Calculated properties

At the harmonic transition-state theory on RPBE//rev-vdW-DF2 level, the surface reaction CF3C(O)2CHC(O)CF(O)O_ads → CF3C(O)2CHC(O)CFO_ads + O_ads on single-crystal Cu(111) shows a log10(k_f/s⁻¹) at 200 °C of 11.3, a log10(k_f/s⁻¹) at 300 °C of 11.6, a log10(k_f/s⁻¹) at 400 °C of 11.8 and a log10 of the site-normalized backward rate constant in s⁻¹ at unit coverages, 300 °C of 3.1.
According to optB88-vdW//r2SCAN+rVV10, the reaction Ru(PhEt)(Et-chd) → Ru(PhEt)* + Et-chd* (Ru(PhEt)(Et-chd) = (1-ethyl-1,4-cyclohexadiene)(ethylbenzene)ruthenium) at a full inhibitor layer of butylphosphonic acid (bound by BuPO3H2 → PC4H10O3* + ½ H2; 5.7 per nm²) on bare Ru(0001) (1.57 nm² cell) (remark: not checked against measurements; a surface atom is drawn up, over an unknown barrier; crowded by its periodic images; from a constrained structure, not a true saddle; its electronic state is in doubt; the reference layer relaxed to a lower form) has an activation barrier relative to the adsorbed state of 7.23 eV.